We ran LAK on r2SCAN geometries on an O atom (bonded to 2 In, 1 Ga and 1 Zn at 1.90 to 2.28 Å) in amorphous phase of InGaZnO4 (270 K/ps quench) (defect-free, melt-quenched sample 8) (remark: such values missed their lab check; a learned potential made the glass) and found that its quadrupole coupling C_Q of ¹⁷O is 1.23 MHz.

We ran r2SCAN+rVV10 on wurtzite Al0.67Sc0.33N doped with Si (6.25% of cation sites), charge-compensated by cation vacancies (2.08% of cation sites) (zero external stress, random alloy modelled by one Al28Sc16Si3N48 SQS, no domain walls) (remark: not checked against measurements) and found that its piezoelectric constant e33 is 2.40 C/m², its piezoelectric constant e31 is -0.64 C/m², its piezoelectric constant e15 is -0.31 C/m² and its piezoelectric constant e31,f of a clamped film is -2.11 C/m².

We ran HISS on interstitial H near the interface of amorphous HfO2 on amorphous In3GaZn2O8 (6.2 Å into the amorphous HfO2 from interface 2, bonded to 1 O at charge +1, bonded to 3 Hf at charge -1) (remark: one site in one model; the H stays a proton, with its electrons on the stack's own atoms; a charge may be bound only by the small cell; the same calculation in HSE06 missed its lab check) and found that its effective correlation energy U (charge 0) is -4.27 eV.

When O trapped at a vacancy of Ti in titanium disilicide (Fddd, No. 70) is calculated with RPBE on rescaled r2SCAN geometries (remark: not checked against measurements), the log10 of the vacancies per host atom needed to trap half of the O (100 °C) is -21.4, the log10 of the vacancies per host atom needed to trap half of the O (400 °C) is -12.1 and the log10 of the vacancies per host atom needed to trap half of the O (800 °C) is -7.7.